Calculated properties

When a neutral W vacancy (site 3 of 3) in W3VS5Se3 (Pm) (24-atom cell, from the pure elements) is calculated with optB86b-vdW (remark: doubtful: it includes the strain energy of another functional's geometry), the ΔEf is 5.23 eV.